compound & case & theory & remark & smallest of the three pseudocubic lattice parameters [Å] & intermediate pseudocubic lattice parameter [Å] & longest pseudocubic lattice parameter [Å] \\
\hline
Zn-doped polar orthorhombic ZrO2 (Pca2₁) with Zn on 3.12% of cation sites and charge-compensating vacancies on 1.56% of O sites & coherent with the (001) plane of the polar phase at -2% biaxial strain, in its own most stable orientation, one SQS supercell (Zr31ZnO63) & r2SCAN+rVV10 & not checked against measurements & 4.957 & 5.158 & 5.286 \\
non-polar orthorhombic (Pbcn) HfO2 with Y on 6.25% of the cation sites and Nb on 6.25% of the cation sites & clamped to the polar phase's (001) plane at 0% biaxial strain, in its own lowest orientation, one quasi-random Hf28Y2Nb2O64 cell & DFT (r2SCAN) & not checked against measurements & 5.043 & 5.257 & 5.647 \\
Pbcn-phase Hf0.5Zr0.5O2 & coherent with the (101) plane of the polar phase at +2% biaxial strain, in its own most stable orientation, one SQS supercell (Hf16Zr16O64) & DFT (r2SCAN) & not checked against measurements & 4.991 & 5.152 & 5.654 \\
non-polar orthorhombic HfO2 (space group Pbcn) co-doped with 6.25 cat.% Si and 6.25 cat.% Ce & fully relaxed Hf28Si2Ce2O64 supercell, one special quasi-random structure & r2SCAN+rVV10 & not checked against measurements & 4.951 & 5.130 & 5.587 \\